Computed values

diamond-cubic Ge in Fd-3m, interstitial Mo, in the growth that favours it most | r²SCAN with HSE06 band edges | ΔEf(q = +3) with the Fermi energy at the VBM: 4.59 eV | ΔEf(q = +2) with the Fermi energy at the VBM: 4.09 eV | ΔEf(q = +1) with the Fermi energy at the VBM: 4.05 eV | ΔEf(q = 0) with the Fermi energy at the VBM: 4.39 eV | ΔEf(q = -1) with the Fermi energy at the VBM: 5.35 eV
SrCa2Te3 in Immm, Li on Ca's site, in the growth that favours it most | r²SCAN+rVV10 with HSE06 band edges (remark: further charges may be stable) | ΔEf(q = +1) with the Fermi energy at the VBM: 1.72 eV | ΔEf(q = 0) with the Fermi energy at the VBM: 1.04 eV | ΔEf(q = -1) with the Fermi energy at the VBM: 1.24 eV
ordered Sr0.25Ca0.75HfO3 in No. 6, Sr-site La, in the growth environment that most promotes this defect | r²SCAN with HSE06 band edges (remark: further charges may be stable) | ΔEf(q = +1) with the Fermi energy at the VBM: -4.87 eV | ΔEf(q = -1) with the Fermi energy at the VBM: 6.90 eV
BaSrO2 in R-3m, interstitial H, in the growth that favours it most | r²SCAN with HSE06 band edges | ΔEf(q = +1) with the Fermi energy at the VBM: -1.52 eV | ΔEf(q = -1) with the Fermi energy at the VBM: 4.75 eV